First-principles data

formula & symmetry & case & theory & remark & result \\
\hline
a-Ga₂O₃ & - & Ga atom (bonded to 6 O; 2.85 Å from the defect) at interstitial H (charge -1; as H on metal; nearest metals Ga at 1.6 Å, Ga at 1.8 Å, Ga at 2.8 Å, Ga at 2.8 Å and Ga at 3.0 Å) & r2SCAN meta-GGA & such values missed their lab check; a learned potential made the glass; usually not the lowest form at this charge; includes a lasting rearrangement of the glass & C_Q(⁷¹Ga) 14.1 MHz; η (EFG) 0.77 \\
Mo2C & Pbcn & Ge on C's site, rich limits set by the pure elements or spontaneous vacancies, ignoring other compounds & r2SCAN meta-GGA & not checked against measurements & solution energy of Ge under Mo-rich conditions, relative to bulk Ge 3.79 eV; solution energy of Ge under C-rich conditions, relative to bulk Ge 4.29 eV \\